Calculated properties

MgZnGe<sub>2</sub>O<sub>4</sub> [No. 8] by PBE (remark: doubtful: it includes the strain energy of another functional's geometry) -> E<sub>rel</sub> (reference: Pm ordering, 50% unlike pairs) -2.176 meV per atom
Mo<sub>4</sub>S<sub>5</sub>Se<sub>3</sub> [No. 6], ordered Pm structure with 25% unlike-atom pairs by HSE06 (remark: doubtful: it includes the strain energy of another functional's geometry) -> E<sub>rel</sub> (reference: Pm ordering, 50% unlike pairs) 6.056 meV per atom
InGa<sub>2</sub>As<sub>3</sub> [No. 8] by r2SCAN -> E<sub>rel</sub> (reference: Pm ordering, 50% unlike pairs) 7.248 meV per atom